First-principles data

Q: What does PBEsol with a finer k-mesh on r²SCAN+rVV10 geometries give for a short-circuited Mo(110)/wurtzite Al0.67Sc0.33N(0001)/Mo(110) capacitor (8 cation planes thick, ordered alloy with zigzag chains of the rarer cation, bcc Mo strained to fit the film, abrupt single-domain model, polarized from bottom to top, with one N vacancy in the layer of cation plane 4 from the bottom, one per 83 Å², neutral cell) (remark: not checked against measurements)?
A: The uncorrected energy cost of creating a vacancy, taking N2 at 0 K as the reference state is 4.30 eV.

Q: What does RPBE on r²SCAN+rVV10 geometries give for a shorted capacitor of wurtzite AlN (0001) between Al(111) electrodes (8 cation planes thick, fcc Al strained to fit the film, abrupt single-domain model, polarized from bottom to top, with one N vacancy in the layer of cation plane 2 from the bottom, one per 58 Å², neutral cell) (remark: not checked against measurements; an electrode reconstructed)?
A: The uncorrected energy cost of creating a vacancy, taking N2 at 0 K as the reference state is 4.44 eV.

Q: What does r²SCAN+rVV10 give for a short-circuited TiN(111)/Hf0.5Zr0.5O2(001)/TiN(111) capacitor with a polar Pca2_1 film and Ti-terminated electrodes (8 cation planes thick, ordered alloy, rock-salt TiN strained to fit the film, abrupt single-domain model, polarization counted from cubic fluorite, polarized from bottom to top, with one O vacancy between cation planes 2 and 3 from the bottom, on a site that is fourfold in the bulk, one per 79 Å², neutral cell) (remark: not checked against measurements; the film became distorted at an interface)?
A: The uncorrected energy cost of creating a vacancy, taking O2 at 0 K as the reference state is 6.56 eV, the ΔNe (Bader, defect to bottom electrode's own atoms) is 0.01 and the net electrons gained by the top electrode's host atoms from the defect (QTAIM) is -0.01.

Task: estimate the RPBE on r²SCAN+rVV10 geometries result for a capacitor at V = 0 (film: wurtzite AlN (0001), both electrodes: NiSi2 (001) with Ni termination) (8 cation planes thick, fluorite-type NiSi2 strained to fit the film, abrupt single-domain model, polarized from bottom to top, with one N vacancy in the outermost layer at the top interface, one per 75 Å², neutral cell) (remark: not checked against measurements; an electrode reconstructed).
Answer: uncorrected energy cost of creating a vacancy, taking N2 at 0 K as the reference state 2.58 eV